formula & space group & case & functional & remark & result \\
\hline
CdI2-type MgI2 & - & isolated sheet, 3 monolayers & r2SCAN+D3(BJ) & - & valence band maximum below the vacuum level 6.7 eV \\
NiSi2 & Fm-3m & (111) surface, 9.3 Å film & PBEsol & - & specific surface energy 1.2 J m-2 \\
ordered Ge0.75Si0.25 & Pmn2_1, orthorhombic & Ga-for-Si substitution, 1 out of 8 & PBE & doubtful: it includes the strain energy of another functional's geometry & substitutional energy 0.1 eV \\
Cs2InAlBrCl5 & I4mm, tetragonal & - & HSE06 & - & computed band gap 3.3 eV \\
Sb2S3 & C2/m, monoclinic & Ge-for-Sb substitution (3-fold site), 1 out of 12 & LDA & doubtful: it includes the strain energy of another functional's geometry & substitutional energy 0.2 eV \\
zinc blende Sn0.5Ge0.5 & - & - & PBEsol & - & density of electronic states g(E) within roughly 0.4 eV on either side of the Fermi level 0.071 states/eV per atom; polycrystalline shear modulus in the Voigt-Reuss-Hill approximation 30.96 GPa; Young's modulus E in the Hill approximation 77.60 GPa; elastic stiffness constant C11 81.96 GPa; elastic stiffness constant C12 37.61 GPa; elastic stiffness constant C44 38.72 GPa \\
CdMnTe2 & P3m1, trigonal & - & PBEsol & not the ground state & unit-cell parameter a 4.515 angstrom; c-axis length 7.316 angstrom; crystallographic density D_x 5.431 g/cm³; mean nearest-neighbour distance 2.726 angstrom; minimum atomic pair distance r_min 2.689 angstrom \\
Na2CdCl4 & Pbam, orthorhombic & - & SevenNet-l3i5 (machine-learned potential) & - & E_form -1.5 eV per atom \\
HfTiN & Cmmm, orthorhombic & (100)-oriented surface, film thickness 10.4 Å & PBEsol & - & specific surface energy 2.3 J m-2 \\
ordered Hf0.5Zr0.5O2 & P2_1/m, monoclinic & (010)-oriented surface, film thickness 7.1 Å & HSE06@PBE & - & electron affinity (EA) 1.6 eV \\
alpha-quartz GeO2 & P3_221, trigonal & (0001)-oriented surface, film thickness 9.6 Å & HSE06@PBE & - & electron affinity (EA) 4.3 eV \\
TiNiSi4 & R-3m & (11-20) surface, 3.6 Å film & LDA & doubtful: it includes the strain energy of another functional's geometry & specific surface energy 1.8 J m-2 \\
GaBAl6P8 & P1, triclinic & - & r²SCAN & - & crystallographic density D_x 2.646 g/cm³; mean nearest-neighbour distance 2.246 angstrom; unit-cell parameter a 6.550 angstrom; lattice constant b 7.580 angstrom; c-axis length 7.583 angstrom; average distance between Ga and its 4 nearest neighbours 2.360 angstrom \\
CrCl3 & P3_212, trigonal & neutral Cr vacancy defect (site 2 of 2), periodic cell with 24 atoms & LDA & - & cell spin magnetic moment 12 μB; maximum local spin moment 2.546 μB \\
ScInGa2O6 & P-3m1, trigonal & - & PBEsol & - & lowest q = 0 optical phonon frequency ν_opt (minus sign if imaginary) 95.31 cm⁻¹; average high-frequency dielectric constant 4.503 \\
Pb3S2Se & P-3m1, trigonal & (11-20)-oriented surface, film thickness 8.4 Å & HSE06 & - & valence band maximum below the vacuum level 5.0 eV \\
CsLuS2 & R-3m & (11-20) surface, 4.0 Å film & PBEsol & - & valence band maximum below the vacuum level 4.8 eV \\
LuAlTa2O8 & Immm & - & SevenNet-0 (machine-learned potential) & - & E_form -3.1 eV per atom \\
GeS & - & sheet & r²SCAN & - & electron affinity (EA) 3.3 eV \\
Co7Al9 & Pm-3m, cubic & neutral Al-on-Co antisite (site 2 of 3), periodic cell with 32 atoms & PBEsol & - & density of electronic states g(E) within roughly 0.4 eV on either side of the Fermi level 0.503 states/eV per atom; spin polarisation in the vicinity of the Fermi level 7.09 %; cell spin magnetic moment 3.175 μB; maximum local spin moment 0.410 μB \\
InGa3SeS3 & P3m1, trigonal & As-for-Se substitution, 1 out of 4 & r2SCAN+D4 & - & substitutional energy 1.8 eV \\
CoNiSi4 & P4/mmm, tetragonal & - & PBE & doubtful: it includes the strain energy of another functional's geometry & E_form -0.4 eV per atom \\
Hf3SnSe2S6 & - & sheet & HSE06 & - & valence band maximum below the vacuum level 6.9 eV \\
alpha-SnS & Pnma, orthorhombic & In-for-Sn substitution, 6.25% In doping & rev-vdW-DF2 & - & unit-cell parameter a 11.34 angstrom; lattice constant b 3.996 angstrom; c-axis length 4.313 angstrom; mean dopant-site bond length (CN = 3) 2.697 angstrom; volumetric strain based on volume per atom -0.820 % \\
Hf2Ti4C3N3 & P1, triclinic & neutral H interstitial defect, 24-atom supercell, referenced to the pure elements & PBEsol & - & E_f 1.2 eV \\
NiMoP2 & P63/mmc & (10-10) surface, 5.8 Å film & PET-OMat-S (machine-learned potential) & - & specific surface energy 1.5 J m-2 \\
ordered Ge2.5Si0.5N4 & I-4, tetragonal & neutral Ge vacancy defect (site 1 of 2), periodic cell with 28 atoms & PBE & - & average outward displacement of the defect's nearest neighbors 0.048 angstrom; maximum change in position of a host atom 0.146 angstrom \\
PbFe2ZrO6 & R3 & neutral Fe vacancy (site 2 of 2), 30-atom cell, from the pure elements & PBE & not the ground state; doubtful & E_f 1.8 eV \\
PbAl2SnO6 & R3, rhombohedral & neutral Sn vacancy defect, periodic cell with 40 atoms & PBE & - & average outward displacement of the defect's nearest neighbors 0.209 angstrom; maximum change in position of a host atom 0.385 angstrom \\
wurtzite BP & P6_3mc, hexagonal & (10-10)-oriented surface, film thickness 8.3 Å & PBE & - & specific surface energy 1.5 J m-2 \\
Fe2O3 & R-3c, rhombohedral & (0001)-oriented surface, film thickness 6.6 Å & PBE & - & density of electronic states g(E) within roughly 0.2 eV on either side of the Fermi level 0.779 states/eV per atom; spin polarisation in the vicinity of the Fermi level -99.04 %; maximum local spin moment 3.567 μB \\
ordered Ge0.2Si0.8 & C2/m, monoclinic & - & PBE & - & mean atomic volume 21 Å³/atom \\